formula; space group; system; functional; remark; result
trigonal Te; P3121; (0001) surface, 6.0 Å film; CHGNet 0.3.0 (machine-learned potential); -; surface energy 0.19 J/m²
Ti4Mn2BeOs; P4/mmm, No. 123; -; DFT-PBE; -; "density 7.622 g/cm³; mean distance to the nearest neighbour 2.603 Å; mean distance from Os to its 8 nearest neighbours 2.614 Å; mean distance from Be to its 8 nearest neighbours 2.599 Å"
delta-MoN; P63mc; neutral Mo vacancy (site 2 of 2), 32-atom cell; DFT-r2SCAN; -; "mean outward shift of the defect site's first shell of neighbours 0.007 Å; largest shift of a host atom 0.123 Å"
CuAu-ordered AlGaAs2; P-4m2, No. 115; -; DFT-HSE06; doubtful: it includes the strain energy of another functional's geometry; energy of mixing from GaAs and AlAs in the F-43m structure 1.752 meV/atom
VMo2GeSi5(010); Cm, No. 8; 4.5 Å thick layer; SevenNet-0 (machine-learned potential); -; surface energy 1.12 J/m²
AgAsO2; C2; -; DFT-r2SCAN; doubtful: it includes the strain energy of another functional's geometry; energy of formation -0.91 eV per atom
WSiC2; P63mc, No. 186; -; DFT-PBEsol; -; density of states within about 0.4 eV of the Fermi level 0.445 states/eV per atom
KRbSn2O3; R-3m; -; DFT-PBE; doubtful: the cell and its end members may not have kept one structure; energy of mixing from Rb2Sn2O3 and K2Sn2O3 in the R-3m structure 2.343 meV/atom